- Hf(NEt2)4 adsorbed on α-cristobalite SiO2(101) with 4.9 single silanols per nm², non-dissociative adsorption, θ = 0.61 nm⁻²: ωB97M-V//r2SCAN+rVV10 (remark: the same calculation in r2SCAN+rVV10 missed its lab check; at best metastable, as a reacted form is lower in r2SCAN+rVV10) adsorption energy (negative if bound) -1.24 eV